According to PET-MAD-S 1.6 (machine-learned potential), CdMg₃Se₆Zn₂ (space group Cm, no. 8) has a ΔH_f of -1.14 eV/atom.
According to rVV10+U, Sm2ZnSi (space group P4/mmm) (remark: doubtful) has a DOS near E_F (about ±0.2 eV) of 0.661 states/eV per atom.
At the MACE-MPA-0+D3(BJ) (machine-learned potential) level, C16H8Br2As2O2 (space group P21/c) (remark: doubtful: the cells may differ in a second way, such as a distortion that only some of them made, so their differences needn't come from the stated change) shows a wavenumber of the lowest-lying optical phonon at the Brillouin zone centre (negative if imaginary) of 27.91 cm^-1.
According to PET-OMat-S (machine-learned potential), Na2K2ZnBi2 (space group R-3m) (remark: without LO-TO splitting) has a highest optical phonon frequency at Γ of 246 cm^-1.
According to r2SCAN, CaEu2Al6Ge6 (space group P-31m) (-1.5% biaxial strain in the (0001) plane) has a net spin moment of 0.92 μB per atom.
At the HSE06 level, ZrMg2Ga (space group I4/mmm) shows a DOS near E_F (about ±0.2 eV) of 0.632 states/eV per atom, an average band velocity magnitude at E_F of 4.757 10⁵ m/s, an elastic stiffness c11 of 92.01 GPa, an elastic stiffness c12 of 98.46 GPa, an elastic stiffness c13 of 33.36 GPa and an elastic stiffness c33 of 105.5 GPa.
According to mBJ, Li8SnGeO8 (space group Amm2) (+3% shear strain between [010] and [001]) has a conduction-band effective mass of 0.78 mₑ.
According to PBEsol, Rb₃TaTe₄ (space group I-43m, no. 217) (+3.6% equibiaxial strain in (001), other strain components zero) has a calculated band-gap energy of 1.33 eV.
At the PET-OMat-S (machine-learned potential) level, Be₂PbSn₂Te₅ (space group I4mm, no. 107) shows a wavenumber of the lowest-lying optical phonon at the Brillouin zone centre (negative if imaginary) of -316.6 cm^-1.
At the WC level, Ta₂TiW₄ (space group C2/m, no. 12) shows a calculated band-gap energy of 0.00 eV.
According to HSEsol, Ca2Ga2O5 (space group Ima2) (+1% biaxial strain in the (001) plane) has a calculated smallest direct gap of 3.661 eV.
At the r2SCAN level, CsHgN3O6 (space group R3) (-4.5% biaxial strain in the (0001) plane) (remark: doubtful) shows a directional harmonic mean hole mass ⟨1/m_h*⟩⁻¹ of 1.304 mₑ.
At the WC level, Ge₂Ru₂Sr (space group I4/mmm, no. 139) shows a calculated band-gap energy of 0.00 eV.
At the OFR2 level, fcc Ni (-0.75% [111] uniaxial strain) shows a net spin moment of 0.67 μB per atom. When unstrained Ni (fcc, Fm-3m) is measured, the saturation moment per atom is 0.606 μB (0 K).
At the HSE06 level, Co2NiIr2Al5 (space group P-1) shows a DOS near E_F (about ±0.4 eV) of 0.269 states/eV per atom.
At the r2SCAN+D4 level, N₆OSb₄ (space group Pnnm, no. 58) shows a directional harmonic mean hole mass ⟨1/m_h*⟩⁻¹ of 4.079 mₑ.
According to LAK, Ta7Mo (space group I4/mmm) has a DOS near E_F (about ±0.2 eV) of 1.117 states/eV per atom.
According to PBEsol, Ag₂Ba₂S₂Se (space group C2/m, no. 12) has a directional harmonic mean hole mass ⟨1/m_h*⟩⁻¹ of 0.713 mₑ, a shear modulus (VRH average) of 20.05 GPa, an aggregate Young's modulus Y (VRH) of 52.35 GPa, a Poisson's ratio (Voigt–Reuss–Hill average) of 0.305 and an aggregate compressional wave velocity V_P of 3.601 km s⁻¹.
At the TASK level, Ca₃HfMn₂O₉ (space group P-3m1, no. 164) (remark: doubtful) shows a conduction-band effective mass of 0.67 mₑ.
At the PBEsol level, As₂MgSn₂ (space group Cmc2₁, no. 36) shows a volume per atom of 23.9 Å^3/atom.
At the PET-OMat-S (machine-learned potential) level, Fe₆Ge₄HfSi₂ (space group P6/mmm, no. 191) shows a shear modulus (VRH average) of 74.09 GPa, an aggregate Young's modulus Y (VRH) of 188.5 GPa, a Poisson's ratio (Voigt–Reuss–Hill average) of 0.272, an aggregate compressional wave velocity V_P of 5.305 km s⁻¹, a transverse acoustic velocity v_T in polycrystalline form of 2.969 km s⁻¹ and a Θ_D (elastic) of 417.7 K.
At the WC level, Cs2Rh2NiS4 (space group Cmme) (-2.4% biaxial strain in the (001) plane) shows a calculated band-gap energy of 0.28 eV.
According to r2SCAN, Pb₄Se₅Sn (space group R-3m, no. 166) (at 1.5 GPa) has a volume per atom of 28.3 Å^3/atom.
According to LDA, AlInO₃ (space group R3c, no. 161) (remark: doubtful: it includes the strain energy of another functional's geometry) has a ΔH_f of -2.67 eV/atom.
At the PET-OMat-S (machine-learned potential) level, HfNTi (space group P4/nmm, no. 129) (in the HfCrN lattice) shows a bulk modulus of 267 GPa.
According to WC, Mn3Fe2Ni (space group P3m1) has a DOS near E_F (about ±0.2 eV) of 1.576 states/eV per atom, a spin polarisation near the Fermi level of -4.13 % and a largest on-site spin moment of 2.898 μB.
At the PBEsol level, Cl₃Np (space group P6₃/m, no. 176) (+1% [0001] uniaxial strain) shows an average lateral strain of -0.413 %.
According to r2SCAN, RhCu7 (space group Fm-3m) (+1% biaxial strain in the (001) plane) has a theoretical density of 9.569 g/cc, a mean nearest-neighbour (NN) spacing of 2.551 Å, a min. Rh–1NN distance of 2.551 Å, a maximum first-shell bond length around rhodium of 2.583 Å and a strain along the (001) plane normal of -1.493 %.
According to r2SCAN+SOC, AlGaNb₆ (space group Pm-3, no. 200) has a calculated band-gap energy of 0.00 eV.
At the r2SCAN level, CCrN₂V₂ (space group Fmmm, no. 69) (remark: doubtful) shows a net spin moment of 0.00 μB per atom.
According to r2SCAN, Mg2Al (space group Cmcm) has a ΔH_f of 0.04 eV/atom.
At the rev-vdW-DF2 level, As₂GeTe₄ (space group R-3m, no. 166) (+1% equibiaxial strain in (0001), other strain components zero) (remark: doubtful: the gap is so narrow that the bands may be crossed or inverted) shows a calculated band-gap energy of 0.14 eV.